Q: What does DFT (r2SCAN) give for RbSc(SO4)2 [P-3m1]?
A: The electron effective mass is 1.60 m0.